When the laterally shifted antiphase boundary on (110) in cadmium selenide (CdSe) [#216] (after shear displacement parallel to the boundary plane, starting from the ideal structure) is calculated with HSE06 on r²SCAN geometries (remark: not checked against measurements), the planar fault energy is 297 mJ/m².
When OH⁻-induced splitting of SiH2(OH)-GeH3 (SiGe model cluster) at its Si–Ge bond under aqueous conditions (3 additional explicit H₂O, etchant at 1 mol L⁻¹, associative reaction path) is calculated with ωB97M-V/SMD//B3LYP-D4 (remark: this method missed its lab check; the change with temperature is unreliable; ωB97M-V's barriers for Ge and SiGe are far above those from measured etch rates), the largest free energy barrier at 80 °C measured from the reactants or any preceding minimum is 61.9 kJ/mol and the log10 k (Eyring, per bond, k in s⁻¹, 80 °C, 1 M etchant) is 3.7.
We ran LAK on r²SCAN geometries on an O atom (bonded to 2 In, 1 Ga and 1 Zn; 2.59 Å from the defect) at interstitial H (charge +1; as a hydroxyl; nearest metals Zn at 2.2 Å, Zn at 2.3 Å, In at 2.7 Å, In at 2.7 Å and In at 2.8 Å) in amorphous phase of In-Ga-Zn-O with 4:1:1 cation stoichiometry (remark: such values missed their lab check; a learned potential made the glass; includes a lasting rearrangement of the glass) and found that its ¹⁷O C_Q is 2.17 MHz.
We ran rev-vdW-DF2//r²SCAN+rVV10 on the reaction O-H* + Ru(EtCp)2 → O-Ru(EtCp)* + EtCpH (Ru(EtCp)2 = bis(ethylcyclopentadienyl)ruthenium) at a full inhibitor layer of (dimethylamino)trimethylsilane (bound by SiMe3(NMe2) + H* → SiC3H9* + C2H7N; 3.0 per nm²) on hydroxylated m-ZrO2(-111), bridging OH coverage 4.5 nm⁻² (1.33 nm² of surface per supercell) (remark: not checked against measurements; from a constrained structure, not a true saddle) and found that its transition-state level, with the zero of energy at the separated reactants is 5.47 eV, its energy barrier with respect to the adsorbed state is 5.98 eV and its increase in TS energy caused by the inhibitor, relative to the uninhibited surface, each at its best site is 4.58 eV.